First-principles data

| Formula | Symmetry | Case | Functional | Work function [eV] | experimental value |
|---|---|---|---|---|---|
| rhombohedral Sb3Te2(01-15) | No. 166 | - | r²SCAN+rVV10 | 4.63 | - |
| tetragonal Be4PtCo3(201) | No. 123 | - | r²SCAN | 5.03 | - |
| monoclinic FeMnGe2(101) | No. 4 | - | r²SCAN | 4.66 | - |
| AlB2-type ScB2 | P6/mmm | (0001) surface | r²SCAN | 3.26 | ScB2 (P6/mmm): work function = 2.8 eV (Richardson value, stabilized emission, thermionic emission) |
| hexagonal WTa3N4(11-20) | No. 187 | - | r²SCAN | 4.75 | - |
| Re3Ni | Pm-3m | (111) surface, no spin | GGA-PBEsol | 5.43 | - |
| ThPtSb3 | Pbcm | (110) surface | r²SCAN | 4.09 | - |
| hexagonal InMg2(10-10) | No. 189 | - | r²SCAN | 3.93 | - |